{"formula": "underdense amorphous InGaZnO₄ of density 5.24 g/cm³", "case": "In atom (neighbours O at 2.05, 2.09 and 2.14 Å; nearest metal Zn at 3.03 Å; 3.3 Å from the defect) with the most spin in its sphere at an O vacancy holding one H (charge 0; as H on metal; the missing O was bonded to 2 In and 2 Zn; nearest metals Zn at 1.8 Å, Zn at 2.0 Å, Ga at 3.3 Å, In at 3.3 Å and In at 3.4 Å)", "xc": "DFT-r2SCAN", "remark": "not checked against measurements; a learned potential made the glass; it may ionize in a larger cell; this method's Ga and In couplings were 30 to 70% too small in two measured radicals; the isotropic part lacks core polarization; this form is never the stable one in HSE06", "A_iso(¹¹⁵In) [MHz]": 5192, "smallest-magnitude principal value of the ¹¹⁵In hyperfine tensor [MHz]": 5120, "A_mid(¹¹⁵In) (hyperfine principal value of intermediate magnitude) [MHz]": 5125, "¹¹⁵In hyperfine coupling tensor principal component (largest in magnitude) [MHz]": 5330}
{"formula": "a-In–Ga–Zn–O with cation ratio In:Ga:Zn = 2:3:1", "case": "In atom (neighbours O at 1.99, 2.09, 2.13, 2.32 and 2.36 Å; nearest metal Zn at 3.10 Å; 4.96 Å from the defect) at an O vacancy with one H 2.3 Å away (charge 0; as H on metal; the missing O was bonded to 2 Ga and 1 Zn; the metals nearest to the vacant site are Ga at 1.6 Å, Zn at 2.6 Å, Ga at 2.9 Å, Zn at 3.4 Å and Ga at 3.4 Å)", "xc": "HSE06 on r2SCAN geometries", "remark": "not checked against measurements; a learned potential made the glass; this method's Ga and In couplings were 30 to 70% too small in two measured radicals; the isotropic part lacks core polarization; this form is never the stable one in HSE06", "A_iso(¹¹⁵In) [MHz]": 19.4, "smallest-magnitude principal value of the ¹¹⁵In hyperfine tensor [MHz]": 19.1, "A_mid(¹¹⁵In) (hyperfine principal value of intermediate magnitude) [MHz]": 19.3, "¹¹⁵In hyperfine coupling tensor principal component (largest in magnitude) [MHz]": 19.7}
{"formula": "amorphous indium-zinc oxide (2:1 In:Zn)", "case": "In atom (neighbours O at 2.07, 2.18, 2.18, 2.20 and 2.32 Å; H at 2.00 Å; nearest metal In at 3.06 Å; 2.0 Å from the defect) at an O vacancy holding one H (charge 0; as H on metal; the missing O was bonded to 3 In; nearest metals In at 1.8 Å, In at 2.3 Å, In at 2.3 Å, Zn at 3.1 Å and In at 3.5 Å)", "xc": "DFT-r2SCAN", "remark": "not checked against measurements; a learned potential made the glass; it may ionize in a larger cell; this method's Ga and In couplings were 30 to 70% too small in two measured radicals; the isotropic part lacks core polarization; this form is never the stable one in HSE06", "A_iso(¹¹⁵In) [MHz]": 310, "smallest-magnitude principal value of the ¹¹⁵In hyperfine tensor [MHz]": 288, "A_mid(¹¹⁵In) (hyperfine principal value of intermediate magnitude) [MHz]": 292, "¹¹⁵In hyperfine coupling tensor principal component (largest in magnitude) [MHz]": 351}